Calculated properties

At the r²SCAN level, YB12 on InGaP2(001) shows an interfacial energy γ of 1.15 J/m².
At the r²SCAN+rVV10 level, SnTe(110) with a Dy2O3(110) overlayer shows a W_sep of 0.82 J/m², a shortest distance across the interface of 2.09 angstrom and an interface dipole (ID) of -1.97 eV.
At the r²SCAN level, the Rh2Sn/Cd2SeTe(110) interface shows an interfacial energy γ of 0.84 J/m².
According to HSE06 with spin–orbit coupling, the interface of GaP0.75As0.25 with GaP, coherently strained to (001)-oriented GaP0.75As0.25 has an Ec(second layer) - Ec(first layer) of -0.133 eV, an Ev(first layer) - Ev(second layer) of 0.119 eV, a computed energy gap of the first layer of 2.089 eV and a computed energy gap of the second layer of 2.075 eV.
At the r²SCAN+rVV10 level, an Ir(111) coating on WO3(010) (monoclinic tungsten trioxide structure) (remark: this method failed a lab check: a work of adhesion's change between two substrates) shows a W_sep of 0.72 J/m², an adhesion energy Wad (capped at twice the metal's surface energy) of 0.72 J/m² and a contact angle θ of 139 deg.
According to r²SCAN with HSE06 band edges, crystalline MoW on amorphous HfO2 with 2 O/nm² between them (remark: a learned potential made the glass; doubtful) has an EF − Ev at the interface of 3.878 eV.
According to HSE, the ZnSe(110)/AlInAs2(100) [zincblende (110)] interface (remark: not checked against measurements) has an Ev(film) - Ev(substrate) of -0.97 eV and an Ec(film) - Ec(substrate) of -0.04 eV.
At the r²SCAN with HSE06 band edges level, the LaSi2/InAlAs2(001) interface (remark: this method failed a lab check: a barrier's change between two contacts on one III–V crystal; this method failed a lab check: a barrier's change between two nitrides or other such compounds on Si or Ge) shows an Ec − EF at the interface of 0.32 eV and an EF − Ev at the interface of 1.04 eV.